Computed values

According to r2SCAN meta-GGA, polar orthorhombic (Pca21) HfO2 with Y on 12.5% of the cation sites and Mo on 6.25% of the cation sites (stress-free, one quasi-random Hf26Y4Mo2O64 cell, uniform polarization reversal through the tetragonal structure) (remark: the same calculation in r2SCAN+rVV10 missed its lab check; probably an upper bound; real films switch at far lower fields) has a forward intrinsic coercive field (maximum-slope estimate from the switching path) of 11.0 MV/cm and an intrinsic coercive field for backward switching, from the steepest slope of the energy path of 11.1 MV/cm. At the DFT-LDA level, polar orthorhombic (Pca21) Hf0.5Zr0.5O2 with Sr on 6.25% of the cation sites and Ta on 12.5% of the cation sites (stress-free, one quasi-random Hf13Zr13Ta4Sr2O64 cell, uniform polarization reversal through the tetragonal structure) (remark: the same calculation in r2SCAN+rVV10 missed its lab check; real films switch at far lower fields) shows a forward intrinsic coercive field (maximum-slope estimate from the switching path) of 8.4 MV/cm and an intrinsic coercive field for backward switching, from the steepest slope of the energy path of 14.1 MV/cm. According to r2SCAN+rVV10, wurtzite GaN with 8.33% Be and 8.33% Si on the cation sublattice (σ = 0, Ga<sub>40</sub>Be<sub>4</sub>Si<sub>4</sub>N<sub>48</sub> SQS (one configuration), homogeneous P reversal, wurtzite → h-BN-like → inverted wurtzite) (remark: this method missed its lab check; real films switch at far lower fields) has a forward intrinsic coercive field (maximum-slope estimate from the switching path) of 37.7 MV/cm and an intrinsic coercive field for backward switching, from the steepest slope of the energy path of 37.5 MV/cm. According to DFT-LDA, polar orthorhombic (Pca21) HfO2 with Sn on 6.25% of the cation sites ((001) film at -2% biaxial strain, one quasi-random Hf30Sn2O64 cell, uniform polarization reversal through the tetragonal structure) (remark: the same calculation in r2SCAN+rVV10 missed its lab check; real films switch at far lower fields) has a forward intrinsic coercive field (maximum-slope estimate from the switching path) of 19.2 MV/cm and an intrinsic coercive field for backward switching, from the steepest slope of the energy path of 19.7 MV/cm. According to r2SCAN+rVV10, wurtzite Al0.75Sc0.25N with Mg on 4.17% of the cation sites and Si on 4.17% of the cation sites (stress-free, one quasi-random Al32Sc12Si2Mg2N48 cell, uniform polarization reversal through the layered hexagonal structure) (remark: this method missed its lab check; real films switch at far lower fields) has a forward intrinsic coercive field (maximum-slope estimate from the switching path) of 17.3 MV/cm and an intrinsic coercive field for backward switching, from the steepest slope of the energy path of 16.8 MV/cm. According to DFT (PBEsol), vacancy-compensated Er-doped Pca2₁ Hf<sub>0.5</sub>Zr<sub>0.5</sub>O<sub>2</sub>, Er on 6.25% of cation sites and vacancies on 1.56% of O sites ((001) film, +2% biaxial strain, Hf<sub>15</sub>Zr<sub>15</sub>Er<sub>2</sub>O<sub>63</sub> SQS cell, homogeneous polarization switching via Pbcm with O crossing the cation planes) (remark: the same calculation in r2SCAN+rVV10 missed its lab check; real films switch at far lower fields) has a forward intrinsic coercive field (maximum-slope estimate from the switching path) of 16.7 MV/cm and an intrinsic coercive field for backward switching, from the steepest slope of the energy path of 15.8 MV/cm. According to DFT-LDA, wurtzite AlN with 8.33% Mg and 8.33% Ti on the cation sublattice ((0001) layer under equibiaxial strain of -2%, one Al<sub>40</sub>Mg<sub>4</sub>Ti<sub>4</sub>N<sub>48</sub> special quasi-random cell, domain-wall-free polarity inversion through the h-BN-like layered structure) (remark: the same calculation in r2SCAN+rVV10 missed its lab check; real films switch at far lower fields) has a forward intrinsic coercive field (maximum-slope estimate from the switching path) of 38.2 MV/cm and an intrinsic coercive field for backward switching, from the steepest slope of the energy path of 36.6 MV/cm.